Simulation summary

compound; symmetry; case; theory; remark; N↑ − N↓ summed over all As atoms [electrons]; N↑ − N↓ summed over all Ga atoms [electrons]; N↑ − N↓ summed over all H atoms [electrons]; N↑ − N↓ summed over all Se atoms [electrons]
zinc-blende gallium arsenide; F-43m, #216; H(i)–Se(As), +1 charge state, S = 1/2, near-C3v symmetry; r2SCAN on HSE06 geometries; this charge is never the stable one; 0.21; 0.22; 0.22; 0.36